DFT results

crystal	space group	system	functional	remark	result
Al	Fm-3m	free-standing 0.69 nm thick (111) film, 3 atomic layers, with 7.3 H atoms/nm² adsorbed in an ordered layer on the top face, 300 K, current along [1-21]	RPBE on rescaled r2SCAN geometries	not checked against measurements	ballistic conductance divided by width (G_b/W) 7.80 G₀/nm; ballistic electrical conductance divided by cross-section area 0.859 ×10¹⁵ S/m²; ballistic conductance per unit area relative to bulk 0.580; ratio of electrical conductivity to that of the bulk for a common constant relaxation time 0.363; fraction of the adsorbate-free film's ballistic conductance along the same lattice direction 0.717
the reaction tmeda* → CH3N(CH2)CH2CH2N(CH3)CH3* + H* on Ni/Si-terminated NiSi(111)	-	tmeda: tetramethylethylenediamine	harmonic transition-state theory on RPBE//rev-vdW-DF2	-	base-10 logarithm of the forward reaction rate constant in s⁻¹ at 200 °C 2.8; base-10 logarithm of the forward reaction rate constant in s⁻¹ at 300 °C 4.8; base-10 logarithm of the forward reaction rate constant in s⁻¹ at 400 °C 6.2; base-10 logarithm of the per-site reverse rate constant in s⁻¹ at 300 °C and unit coverages 2.5; log₁₀ of the surface reaction probability per collision from the gas phase at 300 °C -16.2